With r2SCAN, we obtain for BaCdAsF in P4/nmm, No. 129 a ΔH$_f$ of -2.09 eV atom⁻¹. When RbMnF3 (Pm-3m) is measured, the bulk modulus is 67.5 GPa (perovskite, 300 K, adiabatic, ultrasonic pulse). Calculations on cubic RbMnF$_3$ with r2SCAN+U yield an incompressibility of 69 GPa. Calculations on PdPtCu2 in Fm-3m with r2SCAN yield a cell volume per atom of 13.3 Å³ per atom. Calculations on CaAgSn$_2$Te$_4$ in P4/mmm, No. 123 with r2SCAN+rVV10 yield a calculated E$_{gap}$ of 0.00 eV. Calculations on LiOsO$_4$ in P$\bar{1}$, No. 2 with r2SCAN yield a magnetic moment per atom of 0.00 Bohr magnetons per atom. With PBE, we obtain for Ba$_2$HfSnO$_6$ in Fm$\bar{3}$m, No. 225 a ΔH$_f$ of -2.77 eV atom⁻¹. With a learned potential, which relaxed it where DFT didn't, we obtain for W$_2$MoB in Amm2, No. 38 a MLFF-relaxed volume of 13.50 Å³ per atom, a formation energy of the structure optimised solely with a machine-learnt potential of 0.127 eV atom⁻¹ and a ΔE$_{hull}$ from MLFF-only structural relaxation of 371 meV per atom. Calculations on Mn$_2$CrSbO$_6$ in R3, No. 146 with r2SCAN+rVV10 yield a ΔH$_f$ of -2.02 eV atom⁻¹.